DFT-PBEsol run on YP (Fm-3m, No. 225) finished: electronic density of states near the Fermi level (within about 0.2 eV) = 0.115 states/eV per atom, isotropic shear modulus μ (Hill approximation) = 61.72 GPa, Young's modulus E in the Hill approximation = 151.2 GPa, stiffness matrix element C11 = 220.6 GPa, stiffness matrix element C12 = 27.10 GPa, stiffness matrix element C44 = 45.32 GPa
LDA (VWN) run on MnVNb (Imma, No. 74) finished: electronic density of states near the Fermi level (within about 0.2 eV) = 1.191 states/eV per atom, highest spin moment of any atom = 0.000 μ_B
DFT-PBEsol run on ReWO6 (P4/mmm, No. 123), uniaxial ε_[001] = +3%, ε⊥ = 0 finished: electronic density of states near the Fermi level (within about 0.2 eV) = 0.174 states/eV per atom, strain energy per atom = 21.70 meV atom⁻¹, stress along the uniaxial loading direction (positive for tension) = 16.75 GPa
DFT-PBE run on ψ-In2Au3, (0001) in-plane biaxial strain of +2.4% finished: electronic density of states near the Fermi level (within about 0.2 eV) = 0.298 states/eV per atom, strain energy per atom = 10.77 meV atom⁻¹, average in-plane stress (σxx + σyy)/2 (tensile > 0) = 3.129 GPa
r2SCAN+D4 run on InSb (Immm, No. 71), (100) in-plane biaxial strain of -0.5% finished: electronic density of states near the Fermi level (within about 0.2 eV) = 0.367 states/eV per atom, average Fermi velocity = 13.42 10⁵ m/s
DFT-r2SCAN run on WTa3ZrC5 (Cm, No. 8) finished: electronic density of states near the Fermi level (within about 0.2 eV) = 0.318 states/eV per atom
LAK run on Cd2Cu2N (P4/mmm, No. 123), pressurized to 6 GPa finished: electronic density of states near the Fermi level (within about 0.2 eV) = 0.356 states/eV per atom
DFT-PBE run on Co2Ni3Cu2 (R3m), -1% biaxial strain in the (0001) plane finished: electronic density of states near the Fermi level (within about 0.2 eV) = 1.004 states/eV per atom, spin polarization P close to the Fermi level = -64.92 %, highest spin moment of any atom = 1.765 μ_B, strain energy per atom = 2.835 meV atom⁻¹, average in-plane stress (σxx + σyy)/2 (tensile > 0) = -4.232 GPa